crystal	space group	system	functional	remark	result
Hg6ZnSe3Te4	Cm	neutral Te vacancy (site 1 of 4), 42-atom cell, from the pure elements	DFT-LDA	doubtful: it includes the strain energy of another functional's geometry	formation energy 2.2 eV
trigonal Rb2RhF6 (11-20)	P-3m1, No. 164	film thickness 5.9 Å	WC	-	maximum local spin moment 0.639 μ_B
trigonal Ba3Ti2PbO9	P-3m1, No. 164	neutral vacancy on the oxygen sublattice (V_O) (next to 2 Ti), 30 atoms per supercell	DD-PBE0	-	theoretical largest energy gap near the Fermi level 3.399 eV; theoretical energy separation between the highest filled and lowest empty states 3.399 eV
Co3CuAl4	P4/mmm	-	HSE06 hybrid DFT	-	DOS within ~0.4 eV of EF 0.228 states/eV per atom
tetragonal DyAgAu4	I-4m2, No. 119	-	HSE06 hybrid DFT	-	theoretical VBM–CBM gap 0.0 eV
triclinic InAlGaAs2Sb	P1, No. 1	-	PET-OMAD-S (machine-learned potential)	-	mean atomic volume 26 Å³/atom
monoclinic Ag5Cu2	C2/m, No. 12	-	EAM (force field)	without LO-TO splitting	highest Γ-point phonon frequency 216 cm^-1
Ba6Ag5Ga	C2/m	neutral Ba vacancy (14-fold site), 24-atom cell, from the pure elements	vdW-DF3-opt2	doubtful: it includes the strain energy of another functional's geometry	formation energy 1.3 eV